Calculated properties

1. K2PdH6 in Fm-3m: PBEsol formation energy -0.29 eV/atom
2. K2ScSbTe3S in Pm: vdW-DF2 (remark: doubtful: it includes the strain energy of another functional's geometry) formation energy -1.06 eV/atom
3. In3BAs3Sb in Pm: PBEsol formation energy 0.13 eV/atom
4. ScInS3 in Cmc2_1: HSE06+D3(BJ) formation energy -1.53 eV/atom